Calculated properties

orthorhombic Sr<sub>3</sub>Zr<sub>2</sub>TiO<sub>9</sub> [Cmmm], +1.5% [010]/[100] shear strain by MACE-MPA-0 (machine-learned potential) → E(ε) − E(0) 0.733 meV/atom, tangential stress 1.209 GPa